Calculated properties

MoF₆(ads) on Mo₃Si(110) (Si-term., 3.0 N(CH₃)₂/nm² preadsorbed), surface cell area 1.35 nm² / optB88-vdW//rev-vdW-DF2 (remark: the same calculation in rev-vdW-DF2 missed its lab check on clean surfaces; the layer rearranges into a higher form than its reference, and a lower one may exist) / binding energy to the surface (negative if bound) -2.25 eV / coverage-induced change in adsorption energy from the clean surface (positive if weaker) -0.03 eV
gas-phase reaction Hf(MeCp)2(CH3)2 + SiF(OH)(OSiH3)2 → Hf(OSiF(OSiH3)2)(MeCp)(CH3)2 + MeCpH, second reactant: a molecular model of a silanol beside a fluoride; surface modeled: silica; MeCpH: 1-methylcyclopentadiene / ωB97X-D3(BJ) / distance between the newly bonded Hf and O atoms in the first product 1.97 angstrom / first-product Mayer bond order for the newly created Hf–O bond 0.87 / Hirshfeld charge of Hf in the first product 0.68 e / H-C bond length in the second product (bond formed by the reaction) 1.11 angstrom / Mayer bond order of the new H-C bond in the second product 0.92
reaction 13 Al(CH3CH(CH2)CH3)3(g) + 9 Cu(P(CH3)3)Cp(g) → Cu9Al4(s) + 9 Al(CH3CH(CH2)CH3)2Cp(g) + 21 CH3C(CH2)CH3(g) + 9 P(CH3)3(g) + 21/2 H2(g) / rev-vdW-DF2 (remark: this method missed its lab check, putting depositions too far uphill) / reaction energy from total electronic energies 5.80 eV / free energy change of the reaction at 200 °C, 1 bar of each gas -16.22 eV / free energy change of the reaction at 300 °C, 1 bar of each gas -20.11 eV / free energy change of the reaction at 400 °C, 1 bar of each gas -24.01 eV
reaction MoCp2Cl2* → Mo(cyclo[CCHCHCHCH])CpCl2* + H* on Mo(110) precovered with 24.0 B per nm², surface cell area 1.75 nm² / RPBE//rev-vdW-DF2 (remark: the barrier may be too high, as the path starts above the reactants' lowest state; the search may have missed a lower arrangement of the layer; further bonds break past the saddle) / activation energy (Ea) relative to the adsorbed reactant state 1.37 eV / energy of the activated complex relative to the reactant in the gas phase 0.71 eV
Zn₂SnO₄ (P₄₁₂₂) with 6.25% of the Zn sites occupied by Sb (1.5×10²¹ cm⁻³), dopants: neutral and periodic, site neighbors: 4 O, lattice: undoped r2SCAN, site symmetry: 2, SOC: off / LAK on r²SCAN geometries (remark: the same calculation in HSE06 missed its lab check) / optical effective mass along the c axis (undoped host, rigid bands, same electron concentration) 0.460 m_e / optical effective mass perpendicular to the c axis (undoped host, rigid bands, same electron concentration) 0.470 m_e
Si₄O₅N₂/Si(001) interface, Si atom (bonded to 1 H at 1.58 Å and 3 Si at 2.37 to 2.39 Å; bonded to the added H; 2.3 Å into the Si from the interface) at interstitial H (charge +1; 1.3 Å into the Si from the interface) in a stack / HSE06 ΔSCF (remark: atoms' shifts narrowly missed their lab check; one small model of the interface; the frozen core made Si's shifts 12% too large in test molecules) / BE(Si 2p) − mean BE(Si 2p inside defect-free Si) 1.21 eV
interfacial Mn at coincident Ru(0001)/TaN(0001) (WC type, N-terminated), solute on an Ru site, 1.0 Å from the interface, 1.01 nm²/solute, 16:13 matched surface cells, rotated 13.9°, TaN strained by 2.2%/2.2% / r²SCAN (remark: not checked against measurements; an idealized interface, with no sites tried inside the TaN) / segregation energy ΔE_seg from a bulk Ru substitutional site (negative if bound) -0.60 eV
platinum dialuminide (PtAl₂) (Fm3̄m, no. 225), fluorite phase, constant 2 GPa hydrostatic tensile prestress, uniaxial tension along [100] with all other stresses relaxed, stress and strain measured from the prestressed state / r²SCAN / bond length d of the most stretched Al–Al pair at a tensile strain of 0% 2.964 angstrom / bond length d of the most stretched Al–Al pair at a tensile strain of 1% 2.993 angstrom / bond length d of the most stretched Al–Al pair at a tensile strain of 2.5% 3.038 angstrom / bond length d of the most stretched Al–Al pair at a tensile strain of 5% 3.112 angstrom / bond length d of the most stretched Al–Al pair at a tensile strain of 7.5% 3.186 angstrom